* clean (2 × 1) Si(001) surface, band of the antisymmetric deformation of SiH3 bonded to Si (2 modes per cell) at the reacting site after the step Si2H6(g) → Si2H5* + H* (at neighbouring atoms of two dimers in one row (bare Si and bare Ge)), 2.4 nm² surface cell: DFT (PBEsol) (remark: the product may have lower forms) harmonic freq. (intensity-weighted avg.) 857 1/cm